Calculated properties

Calculations on Nb$_{3}$Mo (space group C2/m) with LDA yield a calculated E$_{gap}$ of 0.00 eV. With rVV10, we obtain for TiP$_{2}$O$_{6}$F$_{2}$ (space group P-3m1) ((0001) in-plane biaxial strain of +1.5%) a calculated E$_{gap}$ of 2.17 eV. With HSEsol, we obtain for MnPSe$_{4}$ (space group P-1) a calculated E$_{gap}$ of 0.00 eV. With HSE06, we obtain for Al$_{4}$Si$_{4}$TeS$_{3}$ (space group Pm) a calculated E$_{gap}$ of 1.82 eV. With PBEsol, we obtain for Mg$_{2}$ScCu$_{3}$ (space group P4/mmm) a calculated E$_{gap}$ of 0.00 eV. With optB88-vdW, we obtain for Sr$_{2}$Zn$_{2}$GeSn (space group P-6m2) a calculated E$_{gap}$ of 0.00 eV. With HSE06, we obtain for BaSrBi$_{2}$O$_{2}$Te$_{3}$ (space group Cm) (at the lattice parameters of BaSrBi$_{2}$O$_{2}$Se$_{3}$) a calculated E$_{gap}$ of 1.24 eV. Calculations on Ga3Al2N4As (space group Cm) with PBEsol yield a calculated E$_{gap}$ of 0.00 eV. Calculations on CaLa$_{2}$Au (space group R-3m) with r2SCAN yield a calculated E$_{gap}$ of 0.00 eV. Calculations on LaAg$_{2}$GaS$_{4}$ (space group I-4) with HSE12s yield a calculated E$_{gap}$ of 2.69 eV. With HSE06, we obtain for BaMgPH (space group P6$_{3}$mc) ((0001) in-plane biaxial strain of -3%) a calculated E$_{gap}$ of 1.69 eV. With PBEsol+DMFT, we obtain for ScMoB$_{2}$ (space group Amm2) a calculated E$_{gap}$ of 0.00 eV. With DD-r2SCANH, we obtain for MgZnCdO3 (space group P1) a calculated E$_{gap}$ of 3.42 eV. With r2SCAN, we obtain for Ga$_{2}$S$_{2}$Se (space group I4$_{1}$md) a calculated E$_{gap}$ of 2.92 eV. With evGW0@PBEsol, we obtain for Mg$_{2}$ZnO$_{3}$ (space group I4/mmm) (uniaxial strain ∥ [110]: +2.4%, transverse dimensions constant) a calculated E$_{gap}$ of 4.70 eV. Calculations on MgZn$_{3}$Se$_{2}$Te$_{2}$ (space group P3m1) (under biaxial strain of -3.6% in the (0001) plane, other dimensions fixed) with PBEsol0 yield a calculated E$_{gap}$ of 2.28 eV.